Computed values

An O atom (bonded to 1 In and 2 Ga at 1.85 to 2.21 Å) in amorphous oxide with a metal composition of In:Ga:Zn = 3:1:1 (undefected host, quenched structure no. 6) was studied in HSE06 on r2SCAN geometries (remark: such values missed their lab check; a learned potential made the glass), where its quadrupole coupling C_Q of ¹⁷O equals 3.49 MHz.